Calculated properties

| Formula | Symmetry | System | Theory | Remark | Specific surface energy [J/m^2] |
|---|---|---|---|---|---|
| Ba2SbSnP | P21/m | (010) surface, 4.6 Å film | LDA | doubtful: it includes the strain energy of another functional's geometry | 0.57 |